| Compound | Symmetry | Case | Method | Remark | Result |
|---|---|---|---|---|---|
| 4H-SiC | - | point defect S_{C}, 4H polytype, charge +1, spin 1/2, on the hexagonal site of C, about Cs symmetry, nucleus: C with 4 Si at 1.88 to 1.89 Å, 3.56 Å from the atom with the most spin, mean of 2 alike | HSE06 | - | carbon-13 contact hyperfine coupling 23.6 MHz; axial component b of the carbon-13 hyperfine tensor (A∥ = a + 2b) 0.19 MHz; atomic spin population (Voronoi partitioning) 0.004 electrons; spin-up minus spin-down s occupation in the atom's PAW sphere 0.003 electrons |
| subsurface interstitial F under the Co/Si-terminated CoSi2(110) surface | - | the most weakly bound atom of an adsorbed layer of 4.9 F atoms/nm² (4 per cell), with the others left on the surface, most stable site up to 2.15 Å deep | BEEF-vdW on rescaled rev-vdW-DF2 geometries | the same calculation in rev-vdW-DF2 missed its lab check on pure metals; metastable, as a structure with a displaced host atom lies over 1 eV lower | energy difference ΔE with respect to F at the surface adsorption site 3.68 eV |
| monoclinic HfO2 | P21/c, #14 | In_{Hf}–Zr_{Hf} complex, charge +1, spin 1, about C1 symmetry, nucleus: In with 6 O at 2.08 to 2.33 Å, part of the defect, 2.2 Å from the atom with the most spin | HSE06 | the isotropic part lacks core polarization | Fermi contact hyperfine parameter a of ¹¹⁵In -106 MHz; axial component of the ¹¹⁵In hyperfine tensor, (A∥ − a_iso)/2 1.65 MHz |
| amorphous In-Ga-Zn oxide (In:Ga:Zn = 1:1:2) | - | O atom (bonded to 1 Ga and 3 Zn; 3.04 Å from the defect) at interstitial H (charge +1; as a hydroxyl; nearest metals Ga at 2.5 Å, Zn at 2.6 Å, Ga at 2.7 Å, In at 2.7 Å and In at 2.8 Å) | HSE06 on r2SCAN geometries | such values missed their lab check; a learned potential made the glass; includes a lasting rearrangement of the glass; the sign means little, as η is near 1 | nuclear quadrupole coupling constant C_Q of ¹⁷O 3.45 MHz |
| the aqueous reaction HCl + Ga(OH)2(NHGaF2(H2O))(H2O) → Ga(OH)2(NH2)(H2O) + GaF2Cl(H2O) | - | undissociated molecules at 1 mol/L in pure water, no explicit solvent | DLPNO-CCSD(T)/CBS//B3LYP-D4 plus ωB97M-V/SMD solvation | checked against only a few measurements | Gibbs free energy of reaction at 25 °C -62.0 kJ mol⁻¹ |
| a shorted capacitor of wurtzite ZnO (0001) between Hf(0001) electrodes | - | 8 cation planes thick, hcp Hf strained to fit the film, single domain | HSE06 band edges on the r2SCAN+rVV10 line-up | this method missed its lab check; an interface reacted; sensitive to the k-mesh; a band edge is near the Fermi level in r2SCAN+rVV10, so carriers may spill into the film | electron barrier Φe at the interface with negative bound polarization charge 0.29 eV; φBn at the interface where P points from the film into the electrode 0.51 eV; p-type Schottky barrier with polarisation pointing away from the interface 2.26 eV; hole barrier Φh at the interface with positive bound polarization charge 2.04 eV |
| bare tetragonal SrTiO3(001), SrO-ended | - | ordered monolayer of the sulfonic acid C6H6O3S (R-SO3H → RSO3* + H*, R = phenyl, H* on a surface anion), 4.95 molecules per nm², 3 per cell | optB88-vdW on rev-vdW-DF2 geometries | this kind of calculation missed its lab check; such changes were mostly too negative; includes a rearrangement of the surface | work function change upon coating (vacuum level shift, no band bending) 1.28 eV |
| bare (110) surface of rutile TiO2 | - | ligand transfer O* + Hhfac → O-H* + hfac*, which hands hfac to a top Ti atom (originally bonded to 5 O), 1.15 nm² supercell | transition-state theory on rev-vdW-DF2//r2SCAN+rVV10 | not checked against measurements; sensitive to the slab's thickness | lg(k/s⁻¹) at 150 °C, reactant already adsorbed 10.7; lg(k/s⁻¹) at 250 °C, reactant already adsorbed 11.1; lg(k/s⁻¹) at 350 °C, reactant already adsorbed 11.4 |
| β-Ga2O3 | C2/m, #12 | point defect Mo_{Ga}, charge +1, spin 1, on the Ga site with 6 O at a mean 2.00 Å, about C1 symmetry, nucleus: Ga with 4 O at 1.82 to 1.87 Å, 3.4 Å from the atom with the most spin | PBEsol on HSE06 geometries | the isotropic part lacks core polarization | Fermi contact term for ⁶⁹Ga 46.7 MHz; ⁶⁹Ga anisotropic hyperfine parameter b (A∥ = a + 2b) 1.82 MHz |
| bare amorphous InGaZnO4 | - | band of the antisymmetric deformation of CH3 bonded to Ga (mixed with the antisymmetric deformation of CH3 bonded to Al; 2 modes per cell) at the reacting site before the step AlMe2* → AlMe* + Me* (earlier: AlMe3 monomer dissociates at its bond to Me), 1.2 nm² cell | rev-vdW-DF2 | not checked against measurements; one small patch, and a learned potential made the glass | out-of-plane IR intensity per cell 2.7 km/mol |
| amorphous In-Zn-O with In:Zn = 2:1 | - | In atom (bonded to 6 O; 2.58 Å from the defect) at interstitial H (charge -1; as a hydroxyl; nearest metals In at 2.4 Å, In at 2.6 Å, Zn at 2.7 Å, Zn at 2.7 Å and In at 2.8 Å) | LAK on r2SCAN geometries | such values missed their lab check, which had only other elements; a learned potential made the glass; it may ionize in a larger cell; metals trap two of the electrons, and in HSE06 such forms are almost never as stable as charge +1 | C_Q(¹¹⁵In) 148 MHz |
| reaction RuO4* → RuO3* + O* on Ru/Si-terminated CsCl-type RuSi(110) with 4.1 N(CH3)2 per nm² preadsorbed | - | supercell area of 0.97 nm² | harmonic transition-state theory on r2SCAN+rVV10//rev-vdW-DF2 | the same calculation in rev-vdW-DF2 missed its lab check on clean surfaces' barriers; the surface itself rearranges; the layer rearranges into a higher form than its reference, and a lower one may exist; only an estimate, as no saddle converged; may be too fast, as any rise to the separated fragments isn't counted | log10 of the unblocked reaction probability per gas-surface encounter at 300 °C (no blocking by the layer) 0.0 |
| adsorbate-free cubic-phase TaN(100) with structural distortion | - | surface Ta atom (bonded to H and 5 N; 0.6 Å below the adsorbate-free surface's top heavy atom; one of 3 alike) beside reacted SiH3Cl (split into SiH2 (on N and Ta), H (on Ta) and Cl (on Ta)), surface coverage 0.65 nm⁻² | r2SCAN ΔSCF on r2SCAN+rVV10 geometries | its lab check passed, but had no case like this; the thin slab distorts; the surface is metastable, as it has a lower form; the slab is probably too thin, so it may be 0.4 eV off; its calibration, in a metal, may not carry over; other products may be lower | Ta 4f7/2 core-level binding energy relative to EF (calibrated against one experimental peak) 23.76 eV |
| Si3N4/Al0.25Ga0.75N stack with interfaces on the polar Al0.25Ga0.75N faces | - | N atom (bonded to 2 Si at 1.62 to 1.69 Å with an angle of 117°; 2.4 Å from the defect's centre; 3.9 Å into the amorphous Si3N4 from the interface at the N face (000-1) of Al0.25Ga0.75N) at interstitial H (charge -1; 5.4 Å into the amorphous Si3N4 from the interface at the N face (000-1) of Al0.25Ga0.75N) in a stack | PBEsol ΔSCF on HSE06 geometries | atoms' shifts narrowly missed their lab check; one small model of the interface; includes a wider rearrangement of the stack; includes this model's interface dipole | shift in the nitrogen 1s core-electron binding energy from its mean inside the pristine Al0.25Ga0.75N -2.42 eV; N 1s initial-state shift with respect to the average binding energy in the interior of the Al0.25Ga0.75N without the defect -2.81 eV; screening contribution to the N 1s core-level shift, referenced to the average inside the Al0.25Ga0.75N without the defect 0.39 eV |
| the reactant complex of the gas-phase ligand exchange RhCl3 + Si(CH3)3(N(CH3)2) → Rh(N(CH3)2)Cl2 + SiCl(CH3)3 | - | singlet | ωB97M-V//ωB97X-D3(BJ) | not checked against measurements; a ground state's spin is unsure | relative enthalpy ΔH at 298 K (isolated reactants taken as zero) -183.8 kJ mol⁻¹ |
| Be-substituted GaAlAs2 (P-4m2, 3.12% of Ga atoms replaced, dopant density 3.4×10²⁰ cm⁻³) | - | ordered alloy host at its undoped r2SCAN lattice constants, with a periodic neutral impurity array | r2SCAN | the same calculation in HSE06 missed its lab check | SOC-induced change in optical effective mass (undoped host, rigid bands, same hole concentration) 23 % |